Computed values

Compound  Method  Remark  Result
Si_S in free-standing monolayer 1T-ZrS2  rev-vdW-DF2  depends on the cell's size; a carrier spreads over the cell; not checked against measurements  formation energy when neutral (from diamond-structure Si and α-S) 3.99 eV
La-for-Mo substitution in a freestanding 2H-phase MoSe2 monolayer  HSE06  a lower bound, as the guest's own compounds aren't counted; not checked against measurements  formation energy when neutral (Mo-rich, with La from double-hcp La) 1.55 eV; formation energy when neutral (Se-rich, with La from double-hcp La) -0.76 eV
S on As's site in free-standing monolayer arsenene (buckled honeycomb)  rev-vdW-DF2  not checked against measurements  E_f^0 (α-S and solid As references) 0.61 eV; neutral formation energy with μ_As from the monolayer itself and the rest from the elements 0.73 eV
OH on Se's site in free-standing monolayer GeSe (puckered)  HSE06  not checked against measurements  formation energy when neutral (from O2 gas, H2 gas and solid Se) -0.60 eV
isolated rhenium adatom on an unsupported 2H-WSe2 monolayer  HSE06  the same atoms are lower as another defect; a hybrid suits the metal reservoir poorly; not checked against measurements  formation energy of the neutral defect relative to hcp Re 6.09 eV
N adatom on freestanding monolayer 1T-PtS2  HSE06  the same atoms are lower as another defect; a hybrid suits the metal reservoir poorly; not checked against measurements  neutral defect formation energy referenced to N2 gas 2.90 eV
Ni adatom on freestanding monolayer β-antimonene  rev-vdW-DF2  not checked against measurements  E_form (neutral, fcc Ni reference) 0.79 eV
Al substitutional at the Se site of freestanding single-layer InSe  r²SCAN+rVV10  not checked against measurements  E_form⁰ with respect to fcc Al and solid Se 3.54 eV
an adatom of Co on free-standing monolayer 1T-SnS2  HSE06  the adatom has sunk in, nearly as a split interstitial; a hybrid suits the metal reservoir poorly; not checked against measurements  formation energy of the neutral defect relative to hcp Co 0.26 eV
As_Se in free-standing monolayer 1T-HfSe2  r²SCAN+rVV10  depends on the cell's size; a lower bound, as the guest's own compounds aren't counted; not checked against measurements  formation energy of the neutral defect (Hf-rich, As from solid As) 0.18 eV; formation energy of the neutral defect (Se-rich, As from solid As) 2.38 eV
adjacent Co-on-Mo and O-on-S substitution pair in suspended monolayer 2H-MoS2  r²SCAN+rVV10  not checked against measurements  formation energy when neutral (from hcp Co, O2 gas, bcc Mo and α-S) 2.61 eV
an adatom of F on free-standing monolayer WS2 (2H) under 2% biaxial compression  r²SCAN+rVV10  not checked against measurements  neutral defect formation energy referenced to F2 gas -0.44 eV